Computed values

monoclinic ordered BiSbTe1.25Se1.75 (P2/m) by PBE+D3(BJ) => average distance from Te to its 3 nearest neighbors 3.020 Å, average distance from Se to its 3 nearest neighbors 2.942 Å
Pt3Te2Se4 (C2/m) by PBE+D3(BJ) => average distance from Te to its 3 nearest neighbors 2.659 Å
monoclinic BiSbTe2S (Cm) by PBE+D3(BJ) => average distance from Te to its 3 nearest neighbors 3.026 Å, average distance from S to its 3 nearest neighbors 2.882 Å
Bi2Sb2STe2Se3 (Pm) by PBE+D3(BJ) => average distance from Te to its 3 nearest neighbors 3.056 Å, average distance from Se to its 3 nearest neighbors 2.923 Å